1. carbon vacancy close to the interface between a SiO2 overlayer and 4H-SiC(1-100), 4H-SiC side of interface 2, depth 3.8 Å, site with 4 Si neighbors: DFT-HSE06 (remark: one site in one model; this method missed its lab check) optical transition level for charge +1 → 0 above E_V of 4H-SiC 2.26 eV, reorganization energy in the final charge state, q = +1 → 0 0.73 eV, optical transition level for charge 0 → +1 above E_V of 4H-SiC 0.80 eV, reorganization energy in the final charge state, q = 0 → +1 0.74 eV, total mass-weighted displacement, +1/0 2.5 amu^½ Å